Task: estimate the HISS result for In on Si's site with added H near the interface of pseudomorphic Si0.75Ge0.25 on Si(001) (3.4 Å into the Si from interface 1) (remark: one site in one model; not checked against measurements).
Answer: detachment energy of hydrogen as a free atom, with the charge state staying at 0 2.41 eV, binding energy relative to an isolated H atom (positive if bound) with the Fermi level at the valence band maximum of Si0.75Ge0.25 2.33 eV, binding energy relative to an isolated H atom with the Fermi level at midgap of Si0.75Ge0.25 (positive = bound) 1.75 eV and BE w.r.t. free H atom (positive = bound, E_F at Si0.75Ge0.25 CB edge) 1.16 eV

Q: What does HISS give for the H-decorated V_O near the interface between amorphous Al2O3 and monolayer MoS2 (1.5 Å into the amorphous Al2O3 from interface 1) (remark: one site in one model; not checked against measurements)?
A: The detachment energy of hydrogen as a free atom, with the charge state staying at +1 is 3.95 eV.

Task: estimate the HSE06 result for C_O with added H near the a-HfO2/a-InGaZn4O7 interface (0.2 Å into the amorphous HfO2 from interface 1) (remark: one site in one model; its depth differs with its charge; not checked against measurements).
Answer: detachment energy of hydrogen as a free atom, with the charge state staying at -1 3.81 eV

Task: estimate the HISS result for C on O's site with added H near the interface of amorphous SiO2 on β-Ga2O3(-201) (3.2 Å into the β-Ga2O3 from interface 1) (remark: one site in one model; includes a wider rearrangement of the stack; not checked against measurements).
Answer: detachment energy of hydrogen as a free atom, with the charge state staying at +3 4.14 eV and detachment energy of hydrogen as a free atom, with the charge state staying at +2 2.33 eV